Calculated properties

[r2SCAN+rVV10] PbC10N2H8Br2 in C2/m: electric field gradient Vzz at N = -7.93 ×10²¹ V/m², N-site field-gradient asymmetry parameter = 0.28, absolute value of eQV_zz/h at the nitrogen nucleus = 3.92 MHz, highest zero-field quadrupole resonance frequency of the N nuclei = 3.22 MHz, electric field gradient Vzz at Pb = -1.05 ×10²¹ V/m², Pb-site field-gradient asymmetry parameter = 0.29
[r2SCAN+U] perovskite KCuF3 in I4/mcm: energy above the ground-state hull = 0.0 meV per atom, density = 3.98 g/cm3
[DFT-r2SCAN] TlCd3(CO3)4 in R32: hole effective mass mh* in the (001) plane = 4.0 m_e, effective hole mass along the crystallographic c axis = 3.9 m_e
[DFT-HSE06] LaZn2PN4 in I-42m: calculated direct band gap = 3.75 eV, calculated Eg^SOC = 3.21 eV
[DFT-r2SCAN] CuAu7 in Fm-3m (remark: metallic, and in good metals electrons carry most of the heat): electronic thermal conductivity from the Wiedemann–Franz law at room temperature = 170 W m⁻¹ K⁻¹, bulk modulus divided by modulus of rigidity = 6.60, vl = 3.24 km s⁻¹, transverse speed of sound = 1.15 km s⁻¹, Debye-averaged speed of sound = 1.31 km s⁻¹, Debye temp. = 152 K, amorphous limit of the lattice thermal conductivity = 0.47 W m⁻¹ K⁻¹
[DFT-HSE06] MgPdPtSn in F-43m: calculated energy gap = 0.00 eV
[DFT-r2SCAN] CaZrAs in P4/nmm: mean Bader charge on calcium atoms = 1.36 e, mean Bader charge on zirconium atoms = 0.59 e, mean Bader charge on arsenic atoms = -1.95 e
[DFT-r2SCAN] SiO2 in P2_13: mean Bader charge on silicon atoms = 3.37 e, mean Bader charge on oxygen atoms = -1.69 e
[r2SCAN+rVV10] C22H28N2O6 in P-1: formation energy = -0.27 eV/atom
[DFT-r2SCAN] YScSi4CN6 in P63mc: electron effective mass in the ab plane = 1.3 m_e, conduction-band effective mass along c = 0.95 m_e
[DFT-r2SCAN] Ho2OSeF2 in P63/m: energy offset between the first and second valence bands = 0.00 eV
[DFT-r2SCAN] DyNiP in P6_3/mmc (remark: 4f levels left out): calculated energy gap = 0.00 eV
[DFT-r2SCAN] Ti4AgN2 in Cmcm: absorptive part of the interband relative permittivity at 3 eV = 13, absorptive part of the interband relative permittivity at 5 eV = 7.3
[DFT-r2SCAN] Sr4Pd3Au in Pmm2: bulk modulus K = 43 GPa
[DFT-HSE06] Ba2CdF6 in Immm: calculated direct band gap = 6.87 eV, calculated Eg^SOC = 6.83 eV
[r2SCAN+rVV10] CaAuSb in R3m: electronic density of states N(EF) with SO coupling = 0.17 per eV per atom
[r2SCAN+rVV10] C16H12CoN2O6 in P21/c: energy above the ground-state hull = 214 meV per atom, cohesive energy of the solid = 5.28 eV/atom, density = 1.78 g/cm3
[DFT-r2SCAN] Sr2Pt2Al in C2/c: absorptive part of the interband relative permittivity at 0.5 eV = 56, absorptive part of the interband relative permittivity at 0.75 eV = 42, absorptive part of the interband relative permittivity at 1 eV = 39, absorptive part of the interband relative permittivity at 1.25 eV = 33, absorptive part of the interband relative permittivity at 1.5 eV = 21, absorptive part of the interband relative permittivity at 2 eV = 15
[r2SCAN+rVV10 shifted to the HSE06 gap] C24H19NO5S in P1: long-wavelength index of refraction = 1.83, electronic dielectric constant = 3.36, real refractive index (589 nm) = 1.90, long-wavelength birefringence = 0.365, birefringence at 589 nm = 0.434, V-number = 17
[DFT-r2SCAN] La3In5 in Cmcm: maximum ρλ over the transport axes = 43.7 ×10⁻¹⁶ Ω m²
[r2SCAN+rVV10] Tl9YSe6 in I4/m: average volume of thallium atoms by Bader partitioning = 28.2 Å^3, average volume of yttrium atoms by Bader partitioning = 15.2 Å^3, average volume of selenium atoms by Bader partitioning = 31.6 Å^3
[r2SCAN+U] BiFe2GaO6 in C2/c: me* = 2.00 m_e
[DFT-r2SCAN] MoIr2Ge3 in Pmc2_1: 4p-projected electron count per Ge site in the occupied bands = 2.6, normalized first moment of the occupied Ge 4p projected density of states about EF = -3.86 eV
[DFT-HSE06] Rb3UNp2Se6 in C2/m: calculated direct band gap = 1.06 eV
[r2SCAN+rVV10] K2BaCaSb2 in Pmc21: absolute value of eQV_zz/h at the calcium nucleus = 1.24 MHz, highest zero-field quadrupole resonance frequency of the Ca nuclei = 0.243 MHz
[r2SCAN+U] Na2TlNpBr6 in R3: calculated energy gap = 2.84 eV
[DFT-r2SCAN] As3P in Cmcm: absorptive part of the interband relative permittivity at 0.5 eV = 61, absorptive part of the interband relative permittivity at 0.75 eV = 44, absorptive part of the interband relative permittivity at 1 eV = 34, absorptive part of the interband relative permittivity at 1.25 eV = 29, absorptive part of the interband relative permittivity at 1.5 eV = 26, absorptive part of the interband relative permittivity at 2 eV = 22
[DFT-r2SCAN] TaIrZn2 in Pmmn: maximum ρλ over the transport axes = 25.2 ×10⁻¹⁶ Ω m²
[DFT-r2SCAN] CaYRhPt in P4mm: elastic stiffness C11 = 150 GPa, elastic stiffness C12 = 50.9 GPa, elastic stiffness C13 = 72.4 GPa, elastic stiffness C33 = 106 GPa, elastic stiffness C44 = 35.3 GPa, elastic stiffness C66 = 37.0 GPa
[r2SCAN+U] Bi25FeO39 in R3: electric field gradient Vzz at Fe = -2.80 ×10²¹ V/m², Fe-site field-gradient asymmetry parameter = 0.00
[DFT-r2SCAN] Gd(TeO3)F in P2_1/m: 300 K effective density of valence-band states NV = 2e+20 per cm³, E(VB) − E(VB−1) in the spin channel of the valence-band maximum = 0.00 eV, splitting between the highest spin-up and highest spin-down valence states = 0.03 eV
[DFT-r2SCAN] PtCu2AuZn4 in Pmm2: formation energy = -0.28 eV/atom